Computed values

Calculations on a neutral Pt vacancy in PtAu2 [I4/mmm] (27-atom cell, Au-rich) with mBEEF (remark: doubtful: it includes the strain energy of another functional's geometry) yield an energy of formation of 0.60 eV. With SevenNet-l3i5 (machine-learned potential), we obtain for neutral antisite mercury on the tellurium sublattice (HgTe) (site 3 of 6) in CdHg5Te6 [P3m1, No. 156] (36-atom cell, chemical potentials of the pure elements) an energy of formation of 0.90 eV. With hybrid DFT (HSE06), we obtain for a neutral Cu-on-Al antisite in Sc4Ag2CuAl [R-3m] (32-atom cell, from the pure elements) (remark: doubtful: it includes the strain energy of another functional's geometry) an energy of formation of 0.61 eV. With AM05, we obtain for a neutral hafnium vacancy defect (VHf) (site 4 of 4) in ordered Hf0.875Ti0.125C [P4/mmm, No. 123] (32-atom cell, chemical potentials of the pure elements) (remark: doubtful: it includes the strain energy of another functional's geometry) an energy of formation of 9.69 eV. With DFT (r2SCAN), we obtain for a neutral C vacancy (site 1 of 4) in MoSi3C4 [P1] (32-atom cell, from the pure elements) an energy of formation of 3.15 eV. Calculations on a neutral aluminum vacancy defect (VAl) (site 3 of 3) in ScAl2N3 [P-6m2, No. 187] (48-atom cell, chemical potentials of the pure elements) with DFT-PBEsol yield an energy of formation of 7.55 eV. With MACE-MPA-0 (machine-learned potential), we obtain for the neutral helium interstitial (He_i) in ordered Mg0.5Zn0.5O [P3m1, No. 156] (36-atom cell, chemical potentials of the pure elements) an energy of formation of 0.51 eV. With hybrid DFT (HSE06), we obtain for a neutral Pb-on-Sn antisite in PbSnSeTe [P2/m] (32-atom cell, from the pure elements) (remark: doubtful: it includes the strain energy of another functional's geometry) an energy of formation of -0.52 eV. With PET-OMAD-S (machine-learned potential), we obtain for a neutral Au-on-In antisite (site 1 of 2) in Zr4AuIn3 [P4/mmm] (32-atom cell, from the pure elements) an energy of formation of -0.28 eV. With r2SCAN+SOC, we obtain for a neutral silicon vacancy defect (VSi) (next to 6 Ir and 3 Ti) in TiIrSi [P31m, No. 157] (27-atom cell, chemical potentials of the pure elements) (remark: doubtful: it includes the strain energy of another functional's geometry) an energy of formation of 2.39 eV. Calculations on a neutral H interstitial in In8N5P3 [Pm] (32-atom cell, from the pure elements) with PET-OMat-S (machine-learned potential) yield an energy of formation of -0.07 eV. With SOGGA11, we obtain for a neutral Sc interstitial in Y3Sc3In2N8 [Pm] (32-atom cell, from the pure elements) (remark: doubtful: it includes the strain energy of another functional's geometry) an energy of formation of 5.71 eV.